Simulation summary

HSE06 on r2SCAN geometries run on low-density amorphous InGaZnO4 (4.75 g/cm³), O atom (neighbours Zn at 1.92 Å (which has 4 O), In at 2.01 Å (5 O), In at 2.19 Å (2 O); 3.15 Å from the defect) at an O vacancy holding one H (charge -1; as H on metal; the missing O was bonded to 2 In and 1 Ga; nearest metals Ga at 1.9 Å, In at 2.0 Å, In at 3.1 Å, Zn at 3.1 Å and In at 3.8 Å) (remark: such values missed their lab check; a learned potential made the glass; it may ionize in a larger cell; metals trap two of the electrons, and in HSE06 such forms are almost never as stable as charge +1) finished: ¹⁷O NMR quadrupolar coupling parameter C_Q = 4.92 MHz, asymmetry parameter η of the electric field gradient tensor = 0.70